(100)-oriented CuIn$_{2}$PSe$_{2}$ surface (space group #119), 4.1 Å film
functional: DFT (LDA)
remark: doubtful: it includes the strain energy of another functional's geometry
surface energy: 0.5 J/m2

(110)-oriented Ti$_{8}$Ir$_{2}$Ga surface (space group #12), 8.2 Å film
functional: MACE-MPA-0 (machine-learned potential)
surface energy: 2.0 J/m2

(100)-oriented perovskite sodium iron trifluoride surface, 11.3 Å film
functional: DFT-PBEsol
surface energy: 0.5 J/m2

Fe2GeO5 (space group Cmcm), (001) surface, 14.2 Å film
functional: rigid-ion Morse (force field)
surface energy: 2.3 J/m2

Hf2NiZnN (space group P4/nmm), (100) surface, 10.2 Å film
functional: DFT-HSE06
remark: doubtful: it includes the strain energy of another functional's geometry
surface energy: 1.6 J/m2

(110)-oriented MgSc$_{3}$Pd$_{2}$ surface (space group #123), 11.9 Å film
functional: r2SCAN+D3(BJ)-ATM
surface energy: 1.4 J/m2

(100)-oriented UPS surface (space group #129), 11.1 Å film
functional: MACE-MPA-0 (machine-learned potential)
surface energy: 1.2 J/m2

CoCuSn2 (space group P-3m1), (10-10) surface, 13.8 Å film
functional: DFT (LDA)
remark: doubtful: it includes the strain energy of another functional's geometry
surface energy: 1.5 J/m2

(010)-oriented Cu$_{2}$CdIn$_{2}$Se$_{5}$ surface (space group #8), 6.2 Å film
functional: SevenNet-l3i5 (machine-learned potential)
surface energy: 0.3 J/m2

(11$\bar{2}$0)-oriented SrAu$_{3}$ surface (space group #166), 11.7 Å film
functional: DFT-PBEsol
surface energy: 0.9 J/m2

(001)-oriented Mg$_{5}$Rh$_{4}$Ga$_{2}$ surface (space group #2), 22.4 Å film
functional: HISS
remark: doubtful: it includes the strain energy of another functional's geometry
surface energy: 1.7 J/m2

(11$\bar{2}$0)-oriented AuPd$_{2}$InSn$_{2}$ surface (space group #164), 9.1 Å film
functional: r2SCAN+SOC
remark: doubtful: it includes the strain energy of another functional's geometry
surface energy: 0.7 J/m2

U2Ni2Sn (space group P4/mbm), (100) surface, 13.3 Å film
functional: DFT (LDA)
remark: doubtful: it includes the strain energy of another functional's geometry
surface energy: 1.9 J/m2

(110)-oriented Mn$_{3}$Co$_{5}$Ni$_{2}$ surface (space group #123), 3.4 Å film
functional: MEAM (force field)
remark: not the ground state
surface energy: 1.8 J/m2

LaC8 (space group P6/mmm), (10-10) surface, 8.6 Å film
functional: HSEsol
remark: doubtful: it includes the strain energy of another functional's geometry
surface energy: 2.6 J/m2

(11$\bar{2}$0)-oriented BaPdAs surface (space group #187), 10.8 Å film
functional: DFT-PBEsol
surface energy: 0.9 J/m2